{"formula": "As2S2Se", "sg": "R-3m", "case": "on the lattice of Sb2S2Se", "xc": "DSH", "calculated energy gap [eV]": 0.72, "expt.": "unstrained As2S2Se (amorphous): optical gap 1.79 eV (298 K, photon energy where absorption coefficient is about 8 cm-1, optical transmission)"}